| Crystal | Space group | Method | Calculated band gap [eV] |
|---|---|---|---|
| Sn4Sr3BaO12 | P4/mmm | HSE12s | 3.34 |